Calculated properties

r²SCAN predicts that rhombohedral Ca2Ag17 in R-3m has a resistivity times mean free path along worst axis of 15.1 ×10⁻¹⁶ Ω m².
r²SCAN predicts that Ag3Zn2Ga3 in P-1 has a resistivity times mean free path along worst axis of 12.4 ×10⁻¹⁶ Ω m².
r²SCAN predicts that tetragonal ZrIrCu2 in I4/mmm has a resistivity times mean free path along worst axis of 23.2 ×10⁻¹⁶ Ω m².
r²SCAN gives orthorhombic GdY2Cu3In3 in Amm2 a resistivity times mean free path along worst axis of 50.4 ×10⁻¹⁶ Ω m².
r²SCAN gives LaMg9Rh3 in C2/m a resistivity times mean free path along worst axis of 24.7 ×10⁻¹⁶ Ω m².
r²SCAN gives tetragonal PdAl5 in I4/mcm a resistivity times mean free path along worst axis of 30.0 ×10⁻¹⁶ Ω m².
r²SCAN gives orthorhombic MgCo6As2P2 in Amm2 a resistivity times mean free path along worst axis of 37.0 ×10⁻¹⁶ Ω m² and a spin polarisation of current of 54 %.
r2SCAN+rVV10 gives monoclinic Sr2ZnSnN in P21/m a resistivity times mean free path along worst axis of 138 ×10⁻¹⁶ Ω m².
r²SCAN predicts that trigonal LaSc2O2N in P-3m1 has a resistivity times mean free path along worst axis of 34.1 ×10⁻¹⁶ Ω m².
r²SCAN predicts that Au5As3 in Amm2 has a resistivity times mean free path along worst axis of 27.8 ×10⁻¹⁶ Ω m².
r²SCAN gives Sr5Al2Bi in I4/mcm a resistivity times mean free path along worst axis of 85.7 ×10⁻¹⁶ Ω m² and a spin polarisation of current of 1 %.
r²SCAN gives Sr3RhN3 in P63/m a resistivity times mean free path along worst axis of 166 ×10⁻¹⁶ Ω m² and a spin polarisation of current of -27 %.